Calculated properties

When interstitial O in MgB7 (Imma) is calculated with DFT-r2SCAN, the E_b of one added O atom is 3.99 eV, the ΔV_rel(O_i) is 8.3 Å^3 and the change in total magnetization of the cell upon insertion of one O atom is 0.00 μ_B. We ran DFT-r2SCAN on O at an interstitial site (Oᵢ) in Hf₃BN₂ (Immm) and found that its E_b of one added O atom is 1.15 eV, its ΔV_rel(O_i) is 9.0 Å^3 and its change in total magnetization of the cell upon insertion of one O atom is 0.00 μ_B. We ran r2SCAN+rVV10 on O at an interstitial site (Oᵢ) in Sc₅SbTe₅ (C2/m) and found that its E_b of one added O atom is 3.49 eV, its ΔV_rel(O_i) is 8.9 Å^3 and its change in total magnetization of the cell upon insertion of one O atom is 0.00 μ_B. When O at an interstitial site (Oᵢ) in gamma-Ni₃₁Si₁₂ is calculated with DFT-PBEsol, the E_b of one added O atom is 0.09 eV, the ΔV_rel(O_i) is 8.9 Å^3 and the change in total magnetization of the cell upon insertion of one O atom is 0.00 μ_B.